O-deficient site (V_O) with added F close to the a-SiO₂/a-InGaZnO₄ interface (depth in a-InGaZnO₄ = 6.3 Å, relative to interface 2) was studied in r²SCAN (remark: one site in one model; an unsure charge correction; a lower structure may be missing; not checked against measurements), where its energy change on passivation, atoms exchanged with F₂ molecules, Fermi level at midgap of amorphous InGaZnO₄ (negative if exothermic) equals -3.39 eV and its passivation reaction energy with HF as source and 1/2 H₂ as by-product, E_F at mid-gap of amorphous InGaZnO₄ (negative if exothermic) equals -0.57 eV.